Calculated properties

r²SCAN predicts that Y4AgIn3 in P4/mmm has an indium 5p occupation number per atom of 2.3 and a barycentre of the filled part of the In 5p band referenced to the Fermi energy of -2.10 eV.